DFT results

- Cu: DFT (LDA) C44 100.3 GPa, polycrystalline Poisson's ratio ν (Hill average) 0.348, polycrystalline P-wave velocity 5.335 km s⁻¹, vt (polycrystal) 2.576 km s⁻¹, ΘD (elastic) 389.1 K [observed: C44 75.7 GPa (single crystal, 298 K), Poisson's ratio 0.34 (isotropic), longitudinal speed of sound 5010 m/s (298 K, rolled), transverse speed of sound 2.27 km/s (298 K), Debye temperature 315 K (fcc, mean value)]
- C1 N1 Ta4 (space group No. 149): PET-MAD-S 1.6 (machine-learned potential) C44 157.2 GPa, polycrystalline Poisson's ratio ν (Hill average) 0.288, polycrystalline P-wave velocity 5.246 km s⁻¹, vt (polycrystal) 2.864 km s⁻¹, ΘD (elastic) 398.9 K
- Co1 Ni2 Ru1 Si8 (space group No. 123): PET-OMat-S (machine-learned potential) C44 64.22 GPa, polycrystalline Poisson's ratio ν (Hill average) 0.361, polycrystalline P-wave velocity 6.622 km s⁻¹, vt (polycrystal) 3.086 km s⁻¹, ΘD (elastic) 432.9 K
- HfTiB2 (space group R-3m): PET-OMAD-S (machine-learned potential) C44 128.0 GPa, polycrystalline Poisson's ratio ν (Hill average) 0.280, polycrystalline P-wave velocity 5.578 km s⁻¹, vt (polycrystal) 3.082 km s⁻¹, ΘD (elastic) 440.1 K
- Be12 Hf1 (space group No. 139): PET-OMat-S (machine-learned potential) C44 122.7 GPa, polycrystalline Poisson's ratio ν (Hill average) 0.105, polycrystalline P-wave velocity 8.492 km s⁻¹, vt (polycrystal) 5.642 km s⁻¹, ΘD (elastic) 884.1 K
- Cr1 O6 V2 (space group No. 121): MACE-MPA-0 (machine-learned potential) C44 13.56 GPa, polycrystalline Poisson's ratio ν (Hill average) 0.404
- purple plague (AuAl2): r²SCAN+D4 C44 58.28 GPa, polycrystalline Poisson's ratio ν (Hill average) 0.334, polycrystalline P-wave velocity 4.867 km s⁻¹, vt (polycrystal) 2.433 km s⁻¹, ΘD (elastic) 310.7 K [observed: Debye temperature 192 K (from 197Au recoil-free fraction, Mössbauer recoil-free fraction)]
- fluorite-type CoSi2 (space group Fm-3m): DFT (r2SCAN) C44 101.5 GPa [observed: C44 84 GPa (single crystal, 298 K, ultrasonic)]